amorphous In-Ga-Zn oxide (In:Ga:Zn = 2:3:1), O atom (bonded to 1 Ga and 2 Zn; 2.76 Å from the defect) at an O vacancy holding one H (charge -1; as H on metal; the missing O was bonded to 2 In and 1 Ga; nearest metals In at 1.6 Å, Ga at 2.4 Å, In at 2.4 Å, Ga at 2.8 Å and Zn at 3.1 Å) | r2SCAN (remark: not checked against measurements; a learned potential made the glass; metals trap two of the electrons, and in HSE06 such forms are almost never as stable as charge +1; without the cell's charged background, about 0.2 eV higher per unit of positive charge; with the core hole its sign may differ) | initial-state O 1s binding-energy shift (relative to its element's mean in the defect-free film): -0.38 eV | initial-state O 1s binding-energy shift (relative to the same atom without the defect): -0.31 eV
non-crystalline Ga-Zn oxide of metal composition Ga:Zn = 1:5, O atom (bonded to 1 Ga and 2 Zn; 3.53 Å from the defect) at an O vacancy holding one H (charge -1; as H on metal; the missing O was bonded to 2 Ga and 1 Zn; nearest metals Ga at 1.4 Å, Ga at 1.6 Å, Zn at 1.7 Å, Zn at 3.2 Å and Zn at 3.3 Å) | r2SCAN (remark: not checked against measurements; a learned potential made the glass; it may ionize in a larger cell; metals trap two of the electrons, and in HSE06 such forms are almost never as stable as charge +1; without the cell's charged background, about 0.2 eV higher per unit of positive charge; with the core hole its sign may differ) | initial-state O 1s binding-energy shift (relative to its element's mean in the defect-free film): -0.21 eV | initial-state O 1s binding-energy shift (relative to the same atom without the defect): -0.03 eV
non-crystalline In-Ga oxide of metal composition In:Ga = 1:1, O atom (bonded to 2 In and 1 Ga; 3.99 Å from the defect) at interstitial H (charge +1; as a hydroxyl; nearest metals Ga at 2.4 Å, In at 2.6 Å, In at 2.6 Å, In at 2.7 Å and In at 2.9 Å) | r2SCAN (remark: not checked against measurements; a learned potential made the glass; without the cell's charged background, about 0.2 eV higher per unit of positive charge; with the core hole its sign may differ) | initial-state O 1s binding-energy shift (relative to its element's mean in the defect-free film): -0.35 eV | initial-state O 1s binding-energy shift (relative to the same atom without the defect): 0.08 eV
non-crystalline In-Ga oxide of metal composition In:Ga = 1:5, O atom (bonded to 2 In and 2 Ga; 2.40 Å from the defect) at an O vacancy holding one H (charge +1; as H on metal; the missing O was bonded to 4 Ga; nearest metals Ga at 1.9 Å, Ga at 2.2 Å, Ga at 2.3 Å, Ga at 2.5 Å and Ga at 3.3 Å) | r2SCAN (remark: not checked against measurements; a learned potential made the glass; without the cell's charged background, about 0.2 eV higher per unit of positive charge; with the core hole its sign may differ) | initial-state O 1s binding-energy shift (relative to its element's mean in the defect-free film): 0.53 eV | initial-state O 1s binding-energy shift (relative to the same atom without the defect): 0.33 eV